Simulation summary

Within MACE-MPA-0+D3(BJ) (machine-learned potential), Rb1 S6 Tb3 Tl2 in C2/m is found to have a formation energy of -1.7 eV/atom.